Simulation summary

Q: What does a collision-limit estimate on ωB97M(2)//PBE0-D3(BJ) give for the gas-phase reaction Mo(NtBu)2I2 → Mo(NtBu)2I + I (remark: not checked against measurements)?
A: The log10 of an upper bound on the high-pressure rate constant in s⁻¹ (200 °C) is -15.7, the log10 of an upper bound on the high-pressure rate constant in s⁻¹ (300 °C) is -9.9 and the log10 of an upper bound on the high-pressure rate constant in s⁻¹ (400 °C) is -5.8.

Q: What does a collision-limit estimate on PBE0-D3(BJ) give for the gas-phase reaction SiCl2(OH2) → SiCl2 + H2O (remark: not checked against measurements)?
A: The log10 of an upper bound on the high-pressure rate constant in s⁻¹ (200 °C) is 11.3, the log10 of an upper bound on the high-pressure rate constant in s⁻¹ (300 °C) is 12.2 and the log10 of an upper bound on the high-pressure rate constant in s⁻¹ (400 °C) is 12.8.

Task: estimate the a collision-limit estimate on ωB97M(2)//PBE0-D3(BJ) result for the gas-phase reaction BBr3(NCMe) → BBr3 + MeCN (NCMe: acetonitrile) (remark: not checked against measurements; at the collision or kT/h limit).
Answer: log10 of an upper bound on the high-pressure rate constant in s⁻¹ (200 °C) 13.0 and log10 of an upper bound on the high-pressure rate constant in s⁻¹ (300 °C) 13.1

Task: estimate the a collision-limit estimate on CCSD(T)//PBE0-D3(BJ) result for the gas-phase reaction La(NEt2)3 → La(NEt2)2 + NEt2 (remark: not checked against measurements).
Answer: log10 of an upper bound on the high-pressure rate constant in s⁻¹ (200 °C) -17.1, log10 of an upper bound on the high-pressure rate constant in s⁻¹ (300 °C) -10.6 and log10 of an upper bound on the high-pressure rate constant in s⁻¹ (400 °C) -6.0

Task: estimate the a collision-limit estimate on PBE0-D3(BJ) result for the gas-phase reaction FeF2 → FeF + F (remark: not checked against measurements; a ground state's spin is unsure).
Answer: log10 of an upper bound on the high-pressure rate constant in s⁻¹ (200 °C) -43.0, log10 of an upper bound on the high-pressure rate constant in s⁻¹ (300 °C) -32.5 and log10 of an upper bound on the high-pressure rate constant in s⁻¹ (400 °C) -25.2

Task: estimate the a collision-limit estimate on ωB97M-V//PBE0-D3(BJ) result for the gas-phase reaction GaF3(NCMe) → GaF3 + MeCN (NCMe: acetonitrile) (remark: not checked against measurements).
Answer: log10 of an upper bound on the high-pressure rate constant in s⁻¹ (200 °C) 4.8, log10 of an upper bound on the high-pressure rate constant in s⁻¹ (300 °C) 7.0 and log10 of an upper bound on the high-pressure rate constant in s⁻¹ (400 °C) 8.4

Q: What does a collision-limit estimate on PBE0-D3(BJ) give for the gas-phase reaction BCl2(OSiH3) → BCl2 + OSiH3 (remark: not checked against measurements)?
A: The log10 of an upper bound on the high-pressure rate constant in s⁻¹ (200 °C) is -47.4, the log10 of an upper bound on the high-pressure rate constant in s⁻¹ (300 °C) is -35.8 and the log10 of an upper bound on the high-pressure rate constant in s⁻¹ (400 °C) is -27.7.

Q: What does a collision-limit estimate on r2SCAN-D4//PBE0-D3(BJ) give for the gas-phase reaction SnMe2Cl2 → SnMe2Cl + Cl (remark: not checked against measurements)?
A: The log10 of an upper bound on the high-pressure rate constant in s⁻¹ (200 °C) is -25.8, the log10 of an upper bound on the high-pressure rate constant in s⁻¹ (300 °C) is -18.3 and the log10 of an upper bound on the high-pressure rate constant in s⁻¹ (400 °C) is -13.0.

Task: estimate the a collision-limit estimate on r2SCAN-D4//PBE0-D3(BJ) result for the gas-phase reaction Ga(vinyl)Cl2 → GaCl2 + vinyl (remark: not checked against measurements).
Answer: log10 of an upper bound on the high-pressure rate constant in s⁻¹ (200 °C) -16.4, log10 of an upper bound on the high-pressure rate constant in s⁻¹ (300 °C) -10.2 and log10 of an upper bound on the high-pressure rate constant in s⁻¹ (400 °C) -5.9

Task: estimate the a collision-limit estimate on ωB97M(2)//PBE0-D3(BJ) result for the gas-phase reaction [Ba(OiPr)2]2 → 2 Ba(OiPr)2 (remark: not checked against measurements).
Answer: log10 of an upper bound on the high-pressure rate constant in s⁻¹ (200 °C) -2.8, log10 of an upper bound on the high-pressure rate constant in s⁻¹ (300 °C) 1.4 and log10 of an upper bound on the high-pressure rate constant in s⁻¹ (400 °C) 4.4

Task: estimate the a collision-limit estimate on CCSD(T)//PBE0-D3(BJ) result for the gas-phase reaction SiH3(GeH3) → SiH3 + GeH3 (remark: not checked against measurements).
Answer: log10 of an upper bound on the high-pressure rate constant in s⁻¹ (200 °C) -15.7, log10 of an upper bound on the high-pressure rate constant in s⁻¹ (300 °C) -9.9 and log10 of an upper bound on the high-pressure rate constant in s⁻¹ (400 °C) -5.8

Q: What does a collision-limit estimate on PBE0-D3(BJ) give for the gas-phase reaction RuO → Ru + O (remark: not checked against measurements; spin-orbit coupling is treated only roughly)?
A: The log10 of an upper bound on the high-pressure rate constant in s⁻¹ (200 °C) is -33.8, the log10 of an upper bound on the high-pressure rate constant in s⁻¹ (300 °C) is -25.2 and the log10 of an upper bound on the high-pressure rate constant in s⁻¹ (400 °C) is -19.1.

Task: estimate the a collision-limit estimate on r2SCAN-D4//PBE0-D3(BJ) result for the gas-phase reaction Si(OMe)3(dmp) → Si(OMe)3 + dmp (dmp: 3-dimethylaminopropyl) (remark: not checked against measurements).
Answer: log10 of an upper bound on the high-pressure rate constant in s⁻¹ (200 °C) -18.0, log10 of an upper bound on the high-pressure rate constant in s⁻¹ (300 °C) -11.1 and log10 of an upper bound on the high-pressure rate constant in s⁻¹ (400 °C) -6.3

Q: What does a collision-limit estimate on ωB97M-V//PBE0-D3(BJ) give for the gas-phase reaction Mo(O)Et4 → Mo(O)Et3 + Et (remark: not checked against measurements)?
A: The log10 of an upper bound on the high-pressure rate constant in s⁻¹ (200 °C) is 7.6, the log10 of an upper bound on the high-pressure rate constant in s⁻¹ (300 °C) is 10.0 and the log10 of an upper bound on the high-pressure rate constant in s⁻¹ (400 °C) is 11.6.

Task: estimate the a collision-limit estimate on ωB97M-V//PBE0-D3(BJ) result for the gas-phase reaction [Sc(OtBu)3]2 → 2 Sc(OtBu)3 (remark: not checked against measurements).
Answer: log10 of an upper bound on the high-pressure rate constant in s⁻¹ (200 °C) -9.4, log10 of an upper bound on the high-pressure rate constant in s⁻¹ (300 °C) -3.5 and log10 of an upper bound on the high-pressure rate constant in s⁻¹ (400 °C) 0.6

Q: What does a collision-limit estimate on CCSD(T)//PBE0-D3(BJ) give for the gas-phase reaction GaCl2(OCH2CF3) → GaCl2 + OCH2CF3 (remark: not checked against measurements)?
A: The log10 of an upper bound on the high-pressure rate constant in s⁻¹ (200 °C) is -22.6, the log10 of an upper bound on the high-pressure rate constant in s⁻¹ (300 °C) is -15.1 and the log10 of an upper bound on the high-pressure rate constant in s⁻¹ (400 °C) is -9.9.

Q: What does a collision-limit estimate on ωB97M-V//PBE0-D3(BJ) give for the gas-phase reaction [La(NHMe)3]2 → 2 La(NHMe)3 (remark: not checked against measurements)?
A: The log10 of an upper bound on the high-pressure rate constant in s⁻¹ (200 °C) is -4.2, the log10 of an upper bound on the high-pressure rate constant in s⁻¹ (300 °C) is -0.3 and the log10 of an upper bound on the high-pressure rate constant in s⁻¹ (400 °C) is 2.5.

Q: What does a collision-limit estimate on ωB97M(2)//PBE0-D3(BJ) give for the gas-phase reaction [Ga(NEtMe)]2 → 2 Ga(NEtMe) (remark: not checked against measurements)?
A: The log10 of an upper bound on the high-pressure rate constant in s⁻¹ (200 °C) is 9.8, the log10 of an upper bound on the high-pressure rate constant in s⁻¹ (300 °C) is 11.5 and the log10 of an upper bound on the high-pressure rate constant in s⁻¹ (400 °C) is 12.7.

Task: estimate the a collision-limit estimate on ωB97M(2)//PBE0-D3(BJ) result for the gas-phase reaction Fe(CO)3 → Fe(CO)2 + CO (remark: not checked against measurements).
Answer: log10 of an upper bound on the high-pressure rate constant in s⁻¹ (200 °C) -3.3, log10 of an upper bound on the high-pressure rate constant in s⁻¹ (300 °C) 0.3 and log10 of an upper bound on the high-pressure rate constant in s⁻¹ (400 °C) 2.8

Q: What does a collision-limit estimate on r2SCAN-D4//PBE0-D3(BJ) give for the gas-phase reaction [SnI2]2 → 2 SnI2 (remark: not checked against measurements)?
A: The log10 of an upper bound on the high-pressure rate constant in s⁻¹ (200 °C) is 7.7, the log10 of an upper bound on the high-pressure rate constant in s⁻¹ (300 °C) is 9.7 and the log10 of an upper bound on the high-pressure rate constant in s⁻¹ (400 °C) is 11.2.

Task: estimate the a collision-limit estimate on ωB97M-V//PBE0-D3(BJ) result for the gas-phase reaction AlCl2Br → AlClBr + Cl (remark: not checked against measurements).
Answer: log10 of an upper bound on the high-pressure rate constant in s⁻¹ (200 °C) -36.3, log10 of an upper bound on the high-pressure rate constant in s⁻¹ (300 °C) -27.0 and log10 of an upper bound on the high-pressure rate constant in s⁻¹ (400 °C) -20.5

Task: estimate the a collision-limit estimate on ωB97M(2)//PBE0-D3(BJ) result for the gas-phase reaction P(NCO)3 → P(NCO)2 + NCO (remark: not checked against measurements).
Answer: log10 of an upper bound on the high-pressure rate constant in s⁻¹ (200 °C) -21.0, log10 of an upper bound on the high-pressure rate constant in s⁻¹ (300 °C) -14.0 and log10 of an upper bound on the high-pressure rate constant in s⁻¹ (400 °C) -9.1

Task: estimate the a collision-limit estimate on CCSD(T)//PBE0-D3(BJ) result for the gas-phase reaction GeH3(NEtMe) → GeH3 + NEtMe (remark: not checked against measurements).
Answer: log10 of an upper bound on the high-pressure rate constant in s⁻¹ (200 °C) -14.2, log10 of an upper bound on the high-pressure rate constant in s⁻¹ (300 °C) -8.5 and log10 of an upper bound on the high-pressure rate constant in s⁻¹ (400 °C) -4.5

Task: estimate the a collision-limit estimate on CCSD(T)//PBE0-D3(BJ) result for the gas-phase reaction Nb(iBu)Cl4 → NbCl4 + iBu (remark: not checked against measurements).
Answer: log10 of an upper bound on the high-pressure rate constant in s⁻¹ (200 °C) 2.0, log10 of an upper bound on the high-pressure rate constant in s⁻¹ (300 °C) 5.2 and log10 of an upper bound on the high-pressure rate constant in s⁻¹ (400 °C) 7.5